Simulation summary

## Cl at the Σ9 (111)/(-1-15)[1-10] asymmetric tilt grain boundary in fcc Cu, 1.0 solute atoms per nm²
PBEsol results
remark: the same calculation in r2SCAN missed its lab check; a lower structure may exist
segregation energy at the most stable site, relative to the most stable site in bulk Cu (negative = bound): -0.60 eV

## Al diffusion along the coincidence interface of Cu(111) with N-terminated WC-type TaN(0001), 4:3 supercell match, relative rotation 30°, with the strain (-0.6% and -0.6%) applied to TaN
RPBE results
remark: the same calculation in r2SCAN missed its lab check; an idealized interface
segregation energy, E_seg, with respect to the most stable bulk site in Cu (negative for attraction): -0.57 eV

## S diffusion along the coincidence interface of Cu(111) with β-Si3N4(0001), 9:1 supercell match, relative rotation 0°, with the strain (-0.3% and -0.3%) applied to Si3N4
r²SCAN results
remark: this method missed its lab check; an idealized interface
segregation energy, E_seg, with respect to the most stable bulk site in Cu (negative for attraction): -0.95 eV